We ran PET-OMat-S (machine-learned potential) on Y6Ru8BiSb [P2/m] and found that its isotropic aggregate V_S is 2.454 km s⁻¹ and its Θ_D (elastic) is 305.9 K.